DFT results

Compound	Symmetry	Case	Method	Remark	Result
monoclinic zirconium(IV) oxide	-	substitutional platinum on the zirconium site, charge +1, spin 1/2, about C1 symmetry, nucleus: Zr with 7 O at 2.03 to 2.38 Å, 2.38 Å from the atom with the most spin	r2SCAN on HSE06 geometries	hardly checked against measurements for such a metal; the isotropic part is numerically unsure by about 3 MHz; the isotropic part lacks core polarization; in a test radical the isotropic part was over 25% off the all-electron value	a_iso(⁹¹Zr) 4.95 MHz
aqueous conversion of [Cd(C2H4NO2)(OH)(H2O)4] (octahedral, singlet, ligand bound by 1 amine N) to [Cd(C2H4NO2)(OH)(H2O)2] (trigonal bipyramidal, singlet, ligand bound by 1 amine N and 1 carboxyl O)	-	balanced by liquid water; ligand, in any protonation state: glycinate	r2SCAN-D4/SMD//B3LYP-D4 with no outer waters	not checked against measurements	ΔG° at 25 °C -19.5 kJ/mol
amorphous InGaZnO4 with 6.9 OH/nm²	-	band of the symmetric C-H stretch of CH3 bonded to Ga (2 modes per cell) at the reacting site before the step O-GaMe2* + H2O → O-GaMe(OH)* + CH4 (earlier: GaMe3 binds at O-H and loses Me as CH4), computational cell 1.2 nm² in area	PBEsol	not checked against measurements; one small patch, and a learned potential made the glass; noisy force constants; rough, from few k-points	integrated IR absorption intensity per cell, summed over both in-plane polarisations 30 km/mol
cubic carbon	Fd-3m, cubic	divacancy, charge -1, spin 1/2, about Cs symmetry, nucleus: C with 4 C at 1.54 to 1.55 Å, 5.3 Å from the atom with the most spin, mean of 2 alike	HSE06	may be spin-contaminated	¹³C Fermi contact term a -27.8 MHz; b(¹³C) (where A∥ = a + 2b) -3.95 MHz; local spin population from Voronoi analysis -0.031 electrons; s-projected spin magnetization within the atom's PAW sphere -0.004 electrons; integrated p spin density inside the atomic PAW sphere -0.020 electrons
hexagonal La2O3	P-3m1	Ge on La's site next to Si on La's site, charge +1, spin 1/2, about C1 symmetry, nucleus: La with 7 O at 2.33 to 2.76 Å, 3.44 Å from the atom with the most spin, mean of 2 alike	PBEsol on HSE06 geometries	this charge is never the stable one	local spin population from Voronoi analysis 0.005 electrons
a-HfO2 with F coverage of 6.7 nm⁻²	-	O atom (bonded to H and C, and to Hf of the surface; donating an H bond to O) of intact adsorbed hexafluoroacetylacetone (enol), adsorption density 0.84 nm⁻²	HSE06 ΔSCF on r2SCAN+rVV10 geometries	not checked against measurements; one small patch, and a learned potential made the glass; the surface is metastable, as it has a lower form; a bond of the surface opens	core-level O 1s binding-energy shift relative to O bonded to H and C in gaseous Hhfac -0.76 eV
solid Sc(thd)3	-	molecular crystal, space group C2/c, 4 formula units per primitive cell, an ordered model of a disordered crystal	rev-vdW-DF2	this method missed its lab check on differences between like compounds; probably too high, as the crystal has no thermal expansion or disorder	solid-to-vapor entropy change at 1 bar and 298 K 299 J/(mol K)
bilayer of MoSiGeN4 (N-Ge-N-Mo-N-Si-N from the bottom) on MoSiGeN4 (N-Si-N-Mo-N-Ge-N from the bottom) in AbBcBbA BaAcAaB stacking	-	sites labeled bottom to top, uppercase for anions and lowercase for cations	rev-vdW-DF2	not checked against measurements	van der Waals gap (distance between facing atomic planes) 2.827 Å; in-plane rigid-layer mode frequency 20.3 cm^-1; interlayer breathing mode of rigid layers 30.9 cm^-1
the first transition state in the aqueous oxidation of the Si-C bond of Si(OH)F2-CH3 (a cluster model of a low-k organosilicate) by peracetic acid	-	3 further explicit waters, etchant at 1 mol/L, multistep oxidation; at this point: 2 Si-O bonds form and 3 H transfers	ωB97M-V/SMD//B3LYP-D4	-	Wiberg bond index (WBI) for the Si-C bond to the departing group 0.76; intrinsic atomic orbital (IAO) charge on the Si center 1.81 e; leaving-carbon IAO charge -0.92 e
crystalline germanium (Fd-3m) doped to 1.4×10²¹ cm⁻³ with substitutional zinc (3.12 atomic percent)	-	periodically repeated neutral dopants, lattice constants fixed at the undoped r2SCAN values, no SOC, L-point conduction band edge	LAK on r2SCAN geometries	not checked against measurements	energy separation of the Γ valley from the lowest conduction band minimum in the undoped crystal 0.032 eV; doping-induced shift of the Γ valley relative to the conduction band edge 0.022 eV; Δ-valley energy at 0.81 Γ–X relative to the CBM (undoped) 0.301 eV; dopant-induced change in the offset from the band edge of the conduction valley at 0.81 of the Γ–X line -0.015 eV
rhombohedral Bi3SbTe6	R-3m, rhombohedral	substitutional selenium on the tellurium site, alloy with ordered site occupancy, 3a crystallographic site with 6 adjacent bismuth atoms, 3.26 Å away on average	DD-RSH-CAM	-	nearest-neighbour Se–Bi distance, charge state 0 3.15 Å; Δr(Se) from the lattice site, q = 0 0.00 Å
the reaction Ru(acac)2(CO)2* → Ru(acac)2(CO)* + CO* on Ru(10-15) precovered with 4.1 CH3 per nm²	-	1.69 nm² cell, acac: acetylacetonate	r2SCAN+rVV10//rev-vdW-DF2	the same calculation in rev-vdW-DF2 missed its lab check on clean surfaces' barriers; any barrier to entering the layer is left out	saddle-point energy with respect to the gaseous reactant -3.00 eV
hexagonal carborundum	P63mc, hexagonal	C interstitial at the Si-core 90° basal Shockley partial dislocation, 4H polytype, Burgers vector 1/3⟨1-100⟩, line along ⟨11-20⟩, glide plane (0001), core structure: glide set, with the single-period reconstruction, one defect per 12.3 Å of line	HSE06 on r2SCAN geometries	the same calculation in r2SCAN missed its lab check in Si; may include the metastable core's own relaxation	defect–dislocation binding energy for q = 0, positive for attraction 3.84 eV; defect–dislocation binding energy for q = +1, positive for attraction 3.81 eV; defect–dislocation binding energy for q = -1, positive for attraction 4.52 eV; defect–dislocation binding energy for q = -2, positive for attraction 4.77 eV
2-atom Al nanocluster on the (101) face of α-cristobalite SiO2 carrying 2.4 Me3SiO groups/nm² and 2.4 OH groups/nm²	-	unreacted adsorbed state	PBEsol	the same calculation in r2SCAN+rVV10 missed its lab check; may include a change of the surface itself; an atom lies within the surface; the flat form isn't level	energy of the heaped or upright form relative to the flat-lying form -0.20 eV
diamond cubic Si	Fd-3m	Bi on Si's site next to Zn on Si's site, in its lowest form at each charge	HSE06	-	formation energy relative to the unstrained crystal at -1.5% hydrostatic volume strain, defect charge 0 158 meV; formation energy relative to the unstrained crystal at +1.5% hydrostatic volume strain, defect charge 0 -156 meV; change in defect formation energy at -2% biaxial strain in the (001) plane, most favorable orientation, charge state 0 184 meV; change in defect formation energy at +2% biaxial strain in the (001) plane, most favorable orientation, charge state 0 -329 meV; E_form(ε = -1%) − E_form(ε = 0), uniaxial σ ∥ [110], q = 0, lowest-energy orientation 23 meV; E_form(ε = +1%) − E_form(ε = 0), uniaxial σ ∥ [110], q = 0, lowest-energy orientation -96 meV
Ru_Ni substitution at the Σ3 (111)[1-10] STGB in CsCl-type NiAl	-	boundary loaded with 7.04 solute atoms per nm²	PBEsol + Landauer transport	the same calculation in r2SCAN missed its lab check on pure metals' clean boundaries; may not be converged	added area-specific resistance vs. the undoped boundary 0.36 fΩ m²; resistance-area product 1.04 fΩ m²; electron reflection coefficient R (mean) 53.0 %; conductance per area from the Landauer formula 0.5097 ×10¹⁵ S/m²